{"compound": "WMoRh2", "space_group": "P4/mmm", "method": "PBEsol", "density of states within about 0.4 eV of the Fermi level [states/eV per atom]": 0.589}
{"compound": "La4Au3Ga", "space_group": "Pmm2", "method": "mBEEF", "density of states within about 0.4 eV of the Fermi level [states/eV per atom]": 0.861}
{"compound": "Ir4GaSn2Pb", "space_group": "P-6m2, no. 187", "system": "2 + 2 superlattice", "method": "PBEsol", "density of states within about 0.4 eV of the Fermi level [states/eV per atom]": 0.494}
{"compound": "Ta5Ru", "space_group": "Cmmm, no. 65", "method": "HSE06", "density of states within about 0.4 eV of the Fermi level [states/eV per atom]": 0.635}
{"compound": "SrMg2SnGe", "space_group": "I4mm, no. 107", "system": "1 + 1 superlattice", "method": "r2SCAN", "density of states within about 0.4 eV of the Fermi level [states/eV per atom]": 0.311}
{"compound": "MnSnNi6", "space_group": "P4/mmm, no. 123", "system": "1 + 1 superlattice", "method": "PBEsol+SOC", "density of states within about 0.4 eV of the Fermi level [states/eV per atom]": 1.040, "largest spin moment on one atom [μB]": 3.077, "largest orbital moment on one atom, in size [μB]": 0.018}
{"compound": "ScInTe2", "space_group": "P-6m2", "system": "4 + 4 superlattice", "method": "optPBE-vdW", "density of states within about 0.4 eV of the Fermi level [states/eV per atom]": 0.452}
{"compound": "V2RuPt", "space_group": "Pmmm, no. 47", "system": "3 + 3 superlattice", "method": "SCAN+rVV10", "density of states within about 0.4 eV of the Fermi level [states/eV per atom]": 1.043}
{"compound": "TiPtPdAu", "space_group": "I-4m2, no. 119", "method": "LAK", "density of states within about 0.4 eV of the Fermi level [states/eV per atom]": 0.418}
{"compound": "Co2PtPdCuSi", "space_group": "Pmm2, no. 25", "system": "3 + 3 superlattice", "method": "r2SCAN", "density of states within about 0.4 eV of the Fermi level [states/eV per atom]": 0.575, "spin polarisation near the Fermi level [%]": -44.95, "largest spin moment on one atom [μB]": 2.069}
{"compound": "La2NiPtCu4", "space_group": "Pm, no. 6", "system": "1 + 1 superlattice", "method": "PBEsol", "density of states within about 0.4 eV of the Fermi level [states/eV per atom]": 0.519}
{"compound": "Pd6CuAuIn2", "space_group": "C2, no. 5", "system": "1 + 1 superlattice", "method": "HSE06", "density of states within about 0.4 eV of the Fermi level [states/eV per atom]": 0.278}